Relaxed structures from a DFT study of Zn on Ga's site at the P core of the 30° Shockley partial in GaP (F-43m)

They can include metastable forms and reference structures, such as a clean host or a free molecule. Learned potentials proposed many of the starting structures, and made any amorphous part.

The defect in the dipole's cell (Ga287P288Zn, charge +1), relaxed in r2SCAN:
576
Lattice="20.6184 -18.908 0.9328 19.5518 18.908 -0.8187 0 0 15.4207" pbc="T T T"
P 12.015 9.037 -0.343
Ga 27.621 9.833 -0.277
P 16.529 5.889 -0.178
Ga 25.43 6.685 -0.184
P 18.737 9.031 -0.16
P 25.41 9.035 -0.197
Ga 14.257 9.818 -0.231
Ga 20.962 9.815 -0.151
P 14.283 12.191 -0.211
P 21.066 2.741 -0.06
Ga 16.577 3.527 -0.114
Ga 23.273 3.534 -0.076
P 23.22 5.889 -0.139
Ga 18.756 6.67 -0.143
P 20.967 12.174 -0.122
Ga 16.527 12.968 -0.137
Ga 23.188 12.96 -0.146
P 16.587 15.333 -0.062
P 23.211 15.318 -0.075
Ga 18.833 16.133 -0.031
P 12.453 -0.455 0.123
Ga 14.595 0.373 0.061
Ga 21.181 0.384 0.053
Ga 12.503 -2.785 0.288
Ga 25.815 -2.762 0.255
P 28.166 -6.683 0.398
P 30.427 -3.471 0.421
Ga 10.318 -6.044 0.452
Ga 30.406 -5.866 0.494
P 10.353 -3.738 0.462
P 8.073 -6.739 0.569
Ga 5.866 -2.789 0.686
Ga 32.695 -2.71 0.811
P 5.891 -0.416 0.831
Ga 3.752 0.422 0.927
P 39.622 -0.404 1.039
Ga 37.421 0.403 1.09
P 32.846 -0.35 1.183
P 4.06 2.77 1.15
Ga 6.339 3.532 1.212
P 6.387 5.897 1.318
Ga 33.164 3.626 1.436
P 33.204 5.966 1.473
Ga 8.643 6.652 1.496
P 9.204 -0.607 1.631
P 10.982 2.682 1.608
P 30.953 2.897 1.621
Ga 28.746 6.753 1.628
P 28.743 9.089 1.636
Ga 10.895 9.843 1.56
Ga 13.206 3.513 1.719
P 13.159 5.881 1.654
P 26.554 5.912 1.736
Ga 15.394 6.668 1.733
P 15.384 9.035 1.709
Ga 24.296 9.817 1.74
P 17.721 2.744 1.839
Ga 26.593 3.557 1.808
P 19.882 5.887 1.794
Ga 22.101 6.673 1.789
P 22.077 9.03 1.774
Ga 17.618 9.816 1.764
P 17.635 12.18 1.792
P 24.293 12.17 1.765
Ga 19.867 12.968 1.815
P 28.883 -0.395 1.935
P 24.397 2.748 1.856
Ga 19.939 3.528 1.856
P 19.916 15.33 1.89
Ga 22.146 16.129 1.878
P 15.662 -0.401 2.035
P 22.314 -0.407 1.992
Ga 11.315 0.351 1.975
Ga 17.865 0.389 1.999
Ga 24.511 0.392 1.976
P 18.011 -16.14 2.106
Ga 20.241 -15.342 2.078
P 20.233 -3.545 2.112
Ga 15.779 -2.756 2.136
Ga 22.452 -2.764 2.121
P 20.3 -12.983 2.158
Ga 15.872 -12.169 2.216
Ga 22.535 -12.2 2.171
P 15.871 -9.819 2.24
P 22.552 -9.838 2.202
Ga 24.789 -9.061 2.248
Ga 18.094 -9.039 2.2
P 18.069 -6.684 2.186
P 24.778 -6.696 2.225
Ga 20.291 -5.903 2.174
P 13.579 -3.569 2.225
P 26.969 -3.545 2.215
Ga 30.933 0.636 2.234
Ga 13.618 -5.917 2.265
Ga 27.012 -5.911 2.298
Ga 9.193 -2.886 2.313
Ga 29.195 -2.726 2.264
P 29.279 -9.871 2.395
Ga 11.42 -9.06 2.372
P 11.407 -6.718 2.399
P 31.534 -6.678 2.45
Ga 6.958 -5.959 2.511
Ga 33.785 -5.921 2.64
P 6.974 -3.612 2.562
Ga 7.215 0.377 2.634
P 33.841 -3.552 2.715
Ga 36.107 -2.779 2.808
P 2.722 -0.41 2.856
Ga 0.531 0.405 2.899
P 36.332 -0.417 3.002
Ga 34.149 0.378 3.077
P 7.498 2.701 3.133
P 34.253 2.762 3.307
Ga 32.099 6.74 3.42
Ga 9.786 3.429 3.462
P 9.774 5.825 3.455
P 29.861 6.029 3.544
P 12.015 9.033 3.512
Ga 29.879 3.712 3.558
Ga 12.012 6.648 3.556
Ga 14.257 9.814 3.625
Ga 27.629 9.847 3.582
P 14.281 12.186 3.644
P 14.348 2.735 3.696
P 27.728 2.764 3.716
Ga 16.582 3.522 3.747
P 16.525 5.885 3.679
P 23.226 5.894 3.717
Ga 18.755 6.67 3.713
Ga 25.437 6.693 3.668
P 18.738 9.032 3.696
P 25.415 9.046 3.659
Ga 20.965 9.819 3.705
P 20.978 12.182 3.733
Ga 16.523 12.963 3.722
Ga 23.204 12.972 3.709
P 21.073 2.744 3.795
Ga 23.28 3.537 3.777
P 16.579 15.327 3.802
P 23.254 15.335 3.778
Ga 18.82 16.127 3.83
P 19.013 -0.402 3.922
P 25.612 -0.406 3.93
Ga 14.476 0.383 3.929
Ga 21.212 0.389 3.914
Ga 27.798 0.386 3.873
P 21.335 -16.138 3.999
Ga 16.913 -15.337 4.049
Ga 23.579 -15.343 4.015
Ga 19.118 -2.759 4.033
P 12.233 -0.421 4.034
P 16.968 -12.977 4.124
P 23.644 -12.982 4.102
Ga 19.194 -12.19 4.093
P 19.204 -9.83 4.124
Ga 21.433 -9.049 4.125
P 21.414 -6.689 4.11
Ga 16.959 -5.902 4.117
Ga 23.644 -5.913 4.138
P 23.589 -3.552 4.069
P 16.908 -3.548 4.059
Ga 12.446 -2.77 4.136
Ga 25.812 -2.76 4.107
Ga 25.89 -12.208 4.167
P 25.918 -9.838 4.189
Ga 14.766 -9.043 4.182
P 14.745 -6.696 4.175
P 28.172 -6.674 4.248
P 30.441 -3.451 4.249
P 12.55 -9.834 4.265
Ga 28.162 -9.057 4.295
Ga 10.264 -5.893 4.316
Ga 30.411 -5.848 4.338
P 10.225 -3.51 4.331
P 8.063 -6.713 4.429
Ga 5.938 -2.792 4.536
Ga 32.733 -2.745 4.644
P 6.176 -0.425 4.637
Ga 3.934 0.394 4.749
Ga 31.015 0.632 4.733
P 39.587 -0.411 4.916
P 33.066 -0.413 5.02
Ga 37.403 0.405 4.964
P 4.09 2.757 4.996
Ga 6.354 3.523 5.057
P 6.396 5.892 5.162
Ga 33.196 3.632 5.253
P 33.217 5.971 5.323
Ga 8.649 6.648 5.345
P 31.002 2.879 5.425
Ga 10.894 9.845 5.412
P 10.943 2.667 5.498
P 13.149 5.868 5.515
Ga 28.749 6.754 5.489
P 28.744 9.09 5.498
Ga 13.193 3.495 5.593
Ga 26.599 3.557 5.623
P 19.884 5.889 5.649
P 26.556 5.914 5.589
Ga 15.389 6.66 5.591
Ga 22.103 6.674 5.642
P 15.381 9.029 5.565
P 22.077 9.03 5.629
Ga 17.617 9.813 5.62
Ga 24.295 9.815 5.596
P 17.637 12.178 5.648
P 24.289 12.167 5.627
P 17.728 2.746 5.694
P 24.403 2.75 5.712
Ga 19.945 3.531 5.709
Ga 19.869 12.968 5.668
P 19.922 15.331 5.74
Ga 22.153 16.135 5.722
P 15.678 -0.406 5.831
P 29.085 -0.339 5.772
Ga 17.879 0.39 5.82
Ga 24.522 0.394 5.846
Ga 20.236 -15.337 5.935
P 22.323 -0.404 5.866
P 18.007 -16.137 5.959
P 20.299 -12.978 6.013
Ga 22.532 -12.19 6.028
P 18.073 -6.682 6.048
Ga 20.296 -5.901 6.033
P 13.581 -3.566 6.043
P 20.239 -3.544 5.975
Ga 15.784 -2.762 5.974
Ga 22.459 -2.762 5.98
Ga 11.184 0.357 6.035
Ga 15.882 -12.167 6.066
P 15.877 -9.818 6.1
P 22.555 -9.828 6.057
Ga 24.793 -9.051 6.104
Ga 18.099 -9.037 6.058
P 24.788 -6.684 6.079
Ga 13.623 -5.919 6.101
Ga 27.025 -5.895 6.147
P 26.998 -3.523 6.06
Ga 29.229 -2.688 6.094
P 29.281 -9.874 6.245
Ga 11.422 -9.064 6.191
P 11.411 -6.723 6.192
P 31.532 -6.675 6.299
Ga 6.953 -5.968 6.383
Ga 9.164 -2.886 6.38
Ga 33.786 -5.933 6.499
P 6.952 -3.624 6.458
P 33.841 -3.564 6.576
Ga 36.103 -2.779 6.672
P 2.756 -0.401 6.653
Ga 0.555 0.405 6.72
Ga 7.085 0.404 6.687
P 36.314 -0.412 6.891
Ga 34.145 0.438 6.93
P 7.465 2.734 7.01
P 9.16 -0.596 7.063
P 34.262 2.793 7.156
Ga 29.882 3.639 7.349
P 9.766 5.84 7.314
Ga 32.1 6.754 7.263
Ga 9.768 3.451 7.351
P 29.882 5.977 7.388
Ga 12.01 6.654 7.416
P 12.015 9.037 7.365
Ga 27.623 9.833 7.442
P 16.531 5.894 7.535
Ga 25.433 6.685 7.52
P 25.411 9.036 7.514
Ga 14.258 9.813 7.483
P 14.284 12.186 7.503
P 14.373 2.737 7.553
P 27.72 2.787 7.563
Ga 16.593 3.535 7.601
Ga 23.278 3.536 7.628
P 23.222 5.892 7.573
Ga 18.759 6.674 7.568
P 18.738 9.034 7.552
Ga 20.964 9.817 7.56
P 20.969 12.177 7.59
Ga 16.527 12.965 7.578
Ga 23.19 12.962 7.567
P 23.213 15.32 7.636
Ga 27.894 0.44 7.659
P 21.07 2.743 7.652
P 16.588 15.332 7.659
Ga 18.835 16.131 7.687
P 21.342 -16.138 7.848
P 12.474 -0.443 7.839
P 18.98 -0.398 7.78
P 25.699 -0.396 7.772
Ga 14.63 0.39 7.764
Ga 21.191 0.387 7.77
Ga 16.932 -15.328 7.907
Ga 23.587 -15.346 7.862
P 23.647 -12.984 7.949
P 16.893 -3.541 7.916
P 23.608 -3.541 7.924
Ga 19.107 -2.755 7.887
P 16.974 -12.972 7.98
Ga 19.2 -12.185 7.951
Ga 25.895 -12.217 8.017
P 19.21 -9.827 7.981
P 25.919 -9.844 8.041
Ga 14.758 -9.037 8.034
Ga 21.439 -9.044 7.983
P 14.731 -6.687 8.03
P 21.424 -6.683 7.966
Ga 16.949 -5.897 7.972
Ga 23.655 -5.905 7.992
Ga 12.501 -2.806 7.989
Ga 25.838 -2.756 7.954
P 12.532 -9.808 8.12
Ga 28.161 -9.062 8.146
P 28.168 -6.677 8.1
P 30.424 -3.465 8.102
Ga 10.32 -6.05 8.165
Ga 30.407 -5.865 8.193
P 10.35 -3.74 8.174
P 8.074 -6.737 8.286
Ga 5.869 -2.788 8.402
Ga 32.697 -2.781 8.489
P 5.911 -0.413 8.541
Ga 3.763 0.422 8.639
P 32.963 -0.405 8.809
P 39.629 -0.406 8.77
Ga 37.431 0.405 8.821
P 4.063 2.771 8.861
Ga 6.34 3.534 8.933
P 6.388 5.9 9.027
Ga 33.222 3.646 9.105
Ga 30.982 0.643 9.219
P 33.213 5.979 9.17
Ga 8.643 6.657 9.207
P 9.227 -0.598 9.327
P 10.985 2.688 9.335
P 30.994 2.923 9.303
Ga 28.76 6.731 9.332
Ga 10.894 9.843 9.269
Ga 13.21 3.519 9.444
P 13.161 5.886 9.367
P 26.559 5.915 9.443
Ga 15.396 6.671 9.448
P 15.384 9.037 9.424
P 28.75 9.073 9.351
Ga 24.297 9.819 9.45
Ga 26.592 3.564 9.485
P 19.882 5.89 9.505
Ga 22.101 6.676 9.498
P 22.078 9.033 9.484
Ga 17.619 9.817 9.477
P 17.636 12.181 9.506
P 24.296 12.173 9.476
Ga 19.868 12.968 9.528
P 17.723 2.746 9.553
P 24.403 2.749 9.562
Ga 19.941 3.532 9.565
P 19.919 15.33 9.605
Ga 22.149 16.13 9.592
P 15.661 -0.399 9.742
P 22.343 -0.402 9.703
P 28.995 -0.386 9.691
Ga 11.335 0.358 9.714
Ga 17.863 0.39 9.703
Ga 24.551 0.394 9.677
P 18.016 -16.137 9.818
Ga 20.247 -15.34 9.791
P 20.242 -3.541 9.824
Ga 15.778 -2.755 9.843
Ga 22.463 -2.76 9.83
P 20.302 -12.98 9.869
Ga 15.885 -12.163 9.92
Ga 22.538 -12.197 9.883
P 22.557 -9.833 9.912
Ga 18.099 -9.034 9.91
P 18.074 -6.68 9.898
P 24.787 -6.687 9.935
Ga 20.297 -5.898 9.885
P 13.578 -3.565 9.931
P 26.993 -3.532 9.923
P 15.876 -9.815 9.95
Ga 24.794 -9.056 9.958
Ga 13.618 -5.915 9.97
Ga 27.024 -5.906 10.005
Ga 9.2 -2.881 10.03
Ga 29.237 -2.754 9.979
P 29.278 -9.868 10.1
Ga 11.421 -9.06 10.081
P 11.407 -6.717 10.114
P 31.53 -6.678 10.156
Ga 6.96 -5.954 10.225
P 6.98 -3.607 10.275
Ga 7.227 0.392 10.348
Ga 33.782 -5.929 10.353
P 33.828 -3.553 10.428
Ga 36.094 -2.781 10.521
P 2.73 -0.409 10.571
Ga 0.537 0.404 10.62
P 36.267 -0.407 10.72
Ga 34.096 0.456 10.778
P 7.512 2.713 10.844
P 34.252 2.805 11.018
Ga 32.108 6.732 11.126
Ga 9.806 3.449 11.208
P 9.773 5.841 11.158
P 12.016 9.039 11.222
Ga 29.848 3.653 11.259
P 29.88 5.981 11.251
Ga 12.012 6.655 11.271
Ga 14.256 9.82 11.339
Ga 27.632 9.846 11.289
P 14.347 2.736 11.412
P 27.698 2.785 11.429
P 16.526 5.887 11.391
P 23.226 5.895 11.425
Ga 18.754 6.671 11.424
Ga 25.436 6.694 11.375
P 18.739 9.033 11.406
P 25.417 9.046 11.367
Ga 20.966 9.819 11.415
P 14.277 12.195 11.361
P 20.98 12.181 11.444
Ga 16.52 12.968 11.433
Ga 23.206 12.972 11.421
P 21.072 2.745 11.503
Ga 16.575 3.524 11.46
Ga 23.278 3.539 11.481
P 16.571 15.335 11.514
P 23.259 15.335 11.488
Ga 18.815 16.13 11.541
P 19.006 -0.401 11.627
P 25.661 -0.406 11.638
Ga 14.454 0.376 11.631
Ga 21.207 0.388 11.612
Ga 27.836 0.445 11.591
P 21.336 -16.138 11.713
Ga 23.581 -15.344 11.729
Ga 19.113 -2.758 11.74
P 12.237 -0.403 11.749
Ga 16.934 -15.326 11.762
P 16.969 -12.97 11.836
P 23.645 -12.983 11.813
Ga 19.198 -12.185 11.805
P 19.206 -9.826 11.835
Ga 21.436 -9.046 11.836
P 21.418 -6.685 11.821
Ga 16.955 -5.9 11.826
Ga 23.65 -5.909 11.848
P 16.903 -3.546 11.769
P 23.6 -3.546 11.78
Ga 25.83 -2.766 11.819
Ga 12.446 -2.735 11.837
Ga 25.892 -12.21 11.88
P 25.917 -9.84 11.899
Ga 14.764 -9.042 11.891
P 14.74 -6.694 11.884
P 12.548 -9.84 11.974
Ga 28.16 -9.064 12.006
P 28.166 -6.68 11.961
Ga 10.263 -5.875 12.03
P 30.424 -3.479 11.979
P 8.066 -6.714 12.139
Ga 30.408 -5.878 12.056
P 10.226 -3.492 12.053
Ga 5.942 -2.788 12.251
P 6.19 -0.423 12.349
Ga 32.696 -2.773 12.356
Ga 3.948 0.394 12.46
P 39.557 -0.407 12.624
P 32.939 -0.395 12.68
Ga 37.362 0.409 12.682
P 4.093 2.757 12.706
Ga 6.359 3.517 12.771
P 6.399 5.89 12.872
Ga 33.212 3.643 12.987
P 33.209 5.976 13.042
Ga 8.651 6.65 13.056
Ga 10.895 9.843 13.126
Ga 30.96 0.644 13.165
P 10.931 2.66 13.184
P 30.983 2.926 13.185
P 13.152 5.873 13.224
Ga 28.752 6.737 13.197
P 28.747 9.077 13.199
Ga 13.152 3.495 13.294
P 26.552 5.918 13.298
Ga 15.386 6.664 13.301
P 15.383 9.033 13.275
P 22.076 9.028 13.339
Ga 17.618 9.815 13.329
Ga 24.294 9.812 13.305
P 24.289 12.164 13.337
P 17.724 2.744 13.403
P 24.389 2.748 13.417
Ga 19.941 3.529 13.418
Ga 26.577 3.569 13.361
P 19.882 5.887 13.358
Ga 22.101 6.672 13.352
P 17.637 12.18 13.356
Ga 19.87 12.968 13.377
P 19.922 15.331 13.447
Ga 22.154 16.136 13.43
P 15.664 -0.403 13.542
Ga 17.863 0.387 13.527
Ga 24.508 0.392 13.541
Ga 20.234 -15.338 13.648
P 22.312 -0.407 13.559
P 28.968 -0.394 13.562
P 17.999 -16.136 13.678
P 20.295 -12.979 13.725
Ga 22.531 -12.193 13.739
Ga 20.292 -5.902 13.743
P 20.234 -3.544 13.682
Ga 15.772 -2.756 13.683
Ga 22.454 -2.764 13.687
Zn 11.166 0.362 13.739
Ga 15.881 -12.165 13.782
P 15.873 -9.817 13.812
P 22.552 -9.831 13.768
Ga 24.791 -9.057 13.816
Ga 18.096 -9.036 13.769
P 18.069 -6.681 13.757
P 24.783 -6.69 13.792
Ga 13.618 -5.908 13.81
P 13.57 -3.558 13.751
P 26.985 -3.536 13.785
Ga 11.42 -9.064 13.901
P 11.409 -6.723 13.901
Ga 27.02 -5.91 13.866
Ga 29.228 -2.761 13.853
P 29.281 -9.872 13.957
P 31.53 -6.679 14.019
Ga 6.951 -5.966 14.09
Ga 9.155 -2.848 14.109
Ga 33.777 -5.916 14.214
P 6.954 -3.626 14.168
P 33.816 -3.538 14.301
Ga 36.084 -2.773 14.382
P 2.754 -0.401 14.354
Ga 0.552 0.404 14.419
Ga 7.096 0.383 14.414
P 36.232 -0.402 14.593
Ga 34.04 0.444 14.718
P 7.464 2.725 14.721
P 9.166 -0.578 14.797
P 34.238 2.798 14.894
Ga 9.772 3.45 15.021
P 9.764 5.842 15.026
Ga 32.091 6.75 14.993
P 29.868 5.985 15.108
Ga 12.007 6.653 15.121
Ga 29.847 3.65 15.156
P 14.36 2.727 15.252
P 27.689 2.782 15.281
Ga 27.796 0.435 15.447
P 18.971 -0.4 15.486
P 25.623 -0.405 15.477
P 21.341 -16.14 15.557
Ga 16.917 -15.331 15.626
Ga 23.587 -15.348 15.57
P 23.591 -3.55 15.634
P 16.885 -3.541 15.624
Ga 19.099 -2.756 15.596
P 16.965 -12.974 15.695
P 23.647 -12.986 15.659
Ga 19.193 -12.189 15.663
Ga 25.897 -12.22 15.726
P 19.205 -9.83 15.691
Ga 14.753 -9.035 15.748
Ga 21.434 -9.049 15.693
P 14.725 -6.684 15.74
P 21.416 -6.689 15.676
Ga 16.944 -5.896 15.683
Ga 23.645 -5.912 15.704
P 12.528 -9.811 15.831
P 25.918 -9.847 15.752
Ga 28.16 -9.066 15.86
